{"compound": "YNi4As2", "space_group": "P42/mnm", "system": "r2SCAN-optimized geometry", "method": "LAK + Boltzmann transport with a constant relaxation time", "remark": "the same calculation in r2SCAN missed its lab check on Hall coefficients for a constant mean free path; a component's sign depends on the scattering that is assumed", "weak-field ordinary Hall coefficient at 295 K with the magnetic field along the a axis [×10⁻¹⁰ m³/C]": 1.58, "low-field ordinary R_H (295 K, H ∥ c) [×10⁻¹⁰ m³/C]": 8.19, "low-field ordinary Hall constant at 295 K, averaged over field directions (positive if hole-like) [×10⁻¹⁰ m³/C]": 3.78}
{"compound": "HfVP", "space_group": "Pnma", "system": "r2SCAN structure, axes b < a < c", "method": "HSE06 + Boltzmann transport with a constant relaxation time", "remark": "the same calculation in r2SCAN missed its lab check on Hall coefficients for a constant mean free path; a component's sign depends on the scattering that is assumed", "weak-field ordinary Hall coefficient at 295 K with the magnetic field along the a axis [×10⁻¹⁰ m³/C]": 0.945, "normal Hall coefficient at 295 K (low field along b, negative for n-type conduction) [×10⁻¹⁰ m³/C]": -6.55, "low-field ordinary R_H (295 K, H ∥ c) [×10⁻¹⁰ m³/C]": -6.37, "low-field ordinary Hall constant at 295 K, averaged over field directions (positive if hole-like) [×10⁻¹⁰ m³/C]": -3.99}
{"compound": "Lu3Pd2Ga9", "space_group": "Immm", "system": "r2SCAN structure, axes a < b < c", "method": "r2SCAN + Boltzmann transport with a constant relaxation time", "remark": "this method missed its lab check on Hall coefficients for a constant mean free path; a component's sign depends on the scattering that is assumed", "weak-field ordinary Hall coefficient at 295 K with the magnetic field along the a axis [×10⁻¹⁰ m³/C]": 6.03, "normal Hall coefficient at 295 K (low field along b, negative for n-type conduction) [×10⁻¹⁰ m³/C]": 4.58, "low-field ordinary R_H (295 K, H ∥ c) [×10⁻¹⁰ m³/C]": 5.10, "low-field ordinary Hall constant at 295 K, averaged over field directions (positive if hole-like) [×10⁻¹⁰ m³/C]": 5.24}
{"compound": "MoCo2B4", "space_group": "Immm", "system": "crystal structure from r²SCAN, cell edges a, b, c in order of increasing length", "method": "r2SCAN + Boltzmann transport with a constant relaxation time", "remark": "this method missed its lab check on Hall coefficients for a constant mean free path; a component's sign depends on the scattering that is assumed", "weak-field ordinary Hall coefficient at 295 K with the magnetic field along the a axis [×10⁻¹⁰ m³/C]": -0.049, "normal Hall coefficient at 295 K (low field along b, negative for n-type conduction) [×10⁻¹⁰ m³/C]": -0.990, "low-field ordinary R_H (295 K, H ∥ c) [×10⁻¹⁰ m³/C]": 0.545, "low-field ordinary Hall constant at 295 K, averaged over field directions (positive if hole-like) [×10⁻¹⁰ m³/C]": -0.165}
{"compound": "fcc gold", "system": "r2SCAN-optimized geometry", "method": "PBEsol + Boltzmann transport with a constant mean free path", "remark": "the same calculation in r2SCAN missed its lab check", "ordinary low-field Hall coefficient R_H at 295 K (negative for electrons) [×10⁻¹⁰ m³/C]": -0.657}
{"compound": "tantalum iridium tetratelluride (TaIrTe4)", "space_group": "Pmn21", "system": "crystal structure from r²SCAN, cell edges a, b, c in order of increasing length", "method": "HSE06 + Boltzmann transport with a constant relaxation time", "remark": "the same calculation in r2SCAN missed its lab check on Hall coefficients for a constant mean free path; without dispersion, so weakly bound layers or chains may lie too far apart; its Fermi surface is small, so slight doping could change this greatly; this method found a gap on its coarse mesh, which may be false; a component's sign depends on the scattering that is assumed; so anisotropic that a polycrystal's value can lie far from the mean; numerically unsure, as it hardly conducts in one direction", "weak-field ordinary Hall coefficient at 295 K with the magnetic field along the a axis [×10⁻¹⁰ m³/C]": 875, "normal Hall coefficient at 295 K (low field along b, negative for n-type conduction) [×10⁻¹⁰ m³/C]": 483, "low-field ordinary R_H (295 K, H ∥ c) [×10⁻¹⁰ m³/C]": 322, "low-field ordinary Hall constant at 295 K, averaged over field directions (positive if hole-like) [×10⁻¹⁰ m³/C]": 560}
{"compound": "YHg3", "space_group": "P63/mmc", "system": "r2SCAN-optimized geometry", "method": "HSE06 + Boltzmann transport with a constant mean free path", "remark": "the same calculation in r2SCAN missed its lab check; the mean Hall coefficient's sign depends on the scattering that is assumed", "weak-field ordinary Hall coefficient at 295 K with the magnetic field along the a axis [×10⁻¹⁰ m³/C]": -1.10, "low-field ordinary R_H (295 K, H ∥ c) [×10⁻¹⁰ m³/C]": 3.45, "low-field ordinary Hall constant at 295 K, averaged over field directions (positive if hole-like) [×10⁻¹⁰ m³/C]": 0.415}
{"compound": "CuBe", "space_group": "Pm-3m", "method": "RPBE + Boltzmann transport with electron-phonon scattering", "remark": "the same calculation in r2SCAN missed its lab check on Hall coefficients for a constant mean free path", "ordinary low-field Hall coefficient R_H at 295 K (negative for electrons) [×10⁻¹⁰ m³/C]": 0.325, "Hall mobility limited by electron-phonon scattering at T = 295 K [cm2/V·s]": 7.4}